According to LAK, C on O's site in a stack of monoclinic HfO2(010) between TiN(001) electrodes with 7.5 more O per nm² (9.9 Å from the electrode's outer plane at interface 1, in the monoclinic HfO2, at a site bonded to 3 Hf, 9.4×10¹³ per cm²) (remark: one site in one model) has a charge state of the defect when the electrode sets the Fermi level of -1 e, a number of electrons transferred from the defect to the electrode (Bader) of -0.35 and a qB(C), the net Bader charge of -1.54 e.